DFT results

NaFe(SO4)F [C2/c] by r2SCAN+U -> density 3.36 g/cm3, signed distance to the hull of all other phases (positive above) -15 meV per atom
Al4AgCu15 [P4/mmm] by DFT (r2SCAN) -> density 7.92 g/cm3, signed distance to the hull of all other phases (positive above) 33 meV per atom, cohesive energy (E_coh) 3.91 eV per atom, DOS(EF) 0.32 per eV per atom
TiTaN [Pmn21] by DFT (r2SCAN) -> cell volume per atom 13 Å³/atom
W4Nb [C2/m] by DFT (r2SCAN) -> modulus of rigidity 134 GPa, Young's modulus 348 GPa